Calculated properties

| Compound | Space group | Theory | Result |
|---|---|---|---|
| AsHf$_{4}$P$_{2}$Sb | No. 187 | DFT-r2SCAN | mean Bader charge (Hf) 1.67 e; mean Bader charge (Sb) -1.28 e; mean Bader charge (As) -1.52 e; mean Bader charge (P) -1.95 e |
| PuRu$_{2}$Si$_{2}$ | No. 139 | DFT-r2SCAN | mean Bader charge (Pu) 1.51 e; mean Bader charge (Ru) -1.01 e; mean Bader charge (Si) 0.26 e |
| Cl$_{6}$NbRb | No. 15 | r²SCAN+rVV10 | mean Bader charge (Rb) 0.89 e; mean Bader charge (Nb) 2.47 e; mean Bader charge (Cl) -0.56 e |
| FeCrO2Br2 | Pmm2 | r²SCAN+U+rVV10 | mean Bader charge (Fe) 1.77 e; mean Bader charge (Cr) 1.75 e; mean Bader charge (O) -1.25 e; mean Bader charge (Br) -0.51 e |
| CaSb2S4 | C2 | r²SCAN+rVV10 | mean Bader charge (Ca) 1.55 e; mean Bader charge (Sb) 1.26 e; mean Bader charge (S) -1.02 e |
| AsHO$_{5}$Sn | No. 2 | DFT-r2SCAN | mean Bader charge (Sn) 2.69 e; mean Bader charge (H) 0.64 e; mean Bader charge (As) 2.89 e; mean Bader charge (O) -1.25 e |
| CsMn$_{4}$O$_{8}$ | No. 12 | r²SCAN+U | mean Bader charge (Cs) 0.93 e; mean Bader charge (Mn) 1.94 e; mean Bader charge (O) -1.09 e |
| COSc$_{2}$ | No. 15 | DFT-r2SCAN | mean Bader charge (Sc) 1.81 e; mean Bader charge (C) -2.13 e; mean Bader charge (O) -1.49 e |
| HfZr2N | Cmc21 | DFT-r2SCAN | mean Bader charge (Hf) 0.54 e; mean Bader charge (Zr) 0.76 e; mean Bader charge (N) -1.97 e |
| Mn$_{2}$Nb$_{3}$V | No. 123 | DFT-r2SCAN | mean Bader charge (Nb) 0.43 e; mean Bader charge (V) 0.19 e; mean Bader charge (Mn) -0.74 e |
| silver tantalate | No. 148 | DFT-r2SCAN | mean Bader charge (Ag) 0.74 e; mean Bader charge (Ta) 2.97 e; mean Bader charge (O) -1.24 e |
| Cl$_{8}$Cs$_{3}$NaRb$_{4}$ | No. 166 | r²SCAN+rVV10 | mean Bader charge (Cs) 0.84 e; mean Bader charge (Rb) 0.85 e; mean Bader charge (Na) 0.91 e; mean Bader charge (Cl) -0.86 e |
| MgCu4Ge | F-43m | DFT-r2SCAN | mean Bader charge (Mg) 1.62 e; mean Bader charge (Cu) -0.30 e; mean Bader charge (Ge) -0.43 e |
| ClO4PrS | P21/c | DFT-r2SCAN | mean Bader charge (Pr) 2.35 e; mean Bader charge (S) 4.11 e; mean Bader charge (Cl) -0.72 e; mean Bader charge (O) -1.43 e |
| Al$_{2}$Cr | No. 63 | DFT-r2SCAN | mean Bader charge (Cr) -0.65 e; mean Bader charge (Al) 0.32 e |
| AgBeF$_{5}$Sr | No. 63 | DFT-r2SCAN | mean Bader charge (Ag) 0.76 e; mean Bader charge (Sr) 1.75 e; mean Bader charge (Be) 1.78 e; mean Bader charge (F) -0.86 e |
| Ca$_{2}$Ge$_{4}$Ir$_{3}$Mg | No. 115 | DFT-r2SCAN | mean Bader charge (Ca) 1.43 e; mean Bader charge (Mg) 1.58 e; mean Bader charge (Ir) -1.35 e; mean Bader charge (Ge) -0.10 e |
| AuCaSnSr | No. 216 | DFT-r2SCAN | mean Bader charge (Sr) 1.34 e; mean Bader charge (Ca) 1.39 e; mean Bader charge (Au) -1.27 e; mean Bader charge (Sn) -1.46 e |
| Ge$_{2}$Pt$_{2}$Sn | No. 12 | DFT-r2SCAN | mean Bader charge (Pt) -0.90 e; mean Bader charge (Sn) 0.78 e; mean Bader charge (Ge) 0.51 e |
| Cs2Ag2PbF6 | C2/m | DFT-r2SCAN | mean Bader charge (Cs) 0.90 e; mean Bader charge (Ag) 0.69 e; mean Bader charge (Pb) 1.59 e; mean Bader charge (F) -0.80 e |
| ordered BaIn$_{0.5}$Al$_{0.5}$ | No. 44 | DFT-r2SCAN | mean Bader charge (Ba) 1.04 e; mean Bader charge (In) -1.51 e; mean Bader charge (Al) -0.57 e |
| Au$_{5}$Sb$_{2}$Sn | No. 11 | DFT-r2SCAN | mean Bader charge (Au) -0.40 e; mean Bader charge (Sn) 0.81 e; mean Bader charge (Sb) 0.60 e |
| CsO$_{6}$OsW | No. 74 | DFT-r2SCAN | mean Bader charge (Cs) 0.92 e; mean Bader charge (Os) 2.46 e; mean Bader charge (W) 3.17 e; mean Bader charge (O) -1.09 e |
| Ag$_{2}$CuPd$_{8}$ | No. 12 | DFT-r2SCAN | mean Bader charge (Pd) -0.07 e; mean Bader charge (Cu) 0.31 e; mean Bader charge (Ag) 0.13 e |
| PZnZr$_{2}$ | No. 11 | DFT-r2SCAN | mean Bader charge (Zr) 1.36 e; mean Bader charge (Zn) -0.98 e; mean Bader charge (P) -1.75 e |
| calcium nitride bromide | No. 166 | DFT-r2SCAN | mean Bader charge (Ca) 1.44 e; mean Bader charge (N) -2.04 e; mean Bader charge (Br) -0.85 e |
| KEuP4O12 | P21/c | DFT-r2SCAN | mean Bader charge (K) 0.91 e; mean Bader charge (Eu) 2.31 e; mean Bader charge (P) 3.87 e; mean Bader charge (O) -1.56 e |
| Fr2TlScBr6 | Fm-3m | r²SCAN+rVV10 | mean Bader charge (Fr) 0.89 e; mean Bader charge (Tl) 0.68 e; mean Bader charge (Sc) 1.92 e; mean Bader charge (Br) -0.73 e |
| NiIrO4 | Cmmm | r²SCAN+U | mean Bader charge (Ni) 1.44 e; mean Bader charge (Ir) 2.22 e; mean Bader charge (O) -0.92 e |
| Cl$_{12}$TaTl$_{6}$ | No. 148 | r²SCAN+rVV10 | mean Bader charge (Tl) 0.79 e; mean Bader charge (Ta) 2.58 e; mean Bader charge (Cl) -0.61 e |
| InPd$_{3}$Pt$_{2}$ | No. 11 | DFT-r2SCAN | mean Bader charge (Pd) -0.08 e; mean Bader charge (Pt) -0.38 e; mean Bader charge (In) 1.00 e |
| CoSi$_{2}$Th$_{2}$ | No. 12 | DFT-r2SCAN | mean Bader charge (Th) 1.51 e; mean Bader charge (Co) -0.88 e; mean Bader charge (Si) -1.07 e |